Q: What does r2SCAN give for the (10-10) hexagonal molybdenum monoarsenide surface (space group P-6m2, #187)?
A: The surface energy is 1.86 J/m2.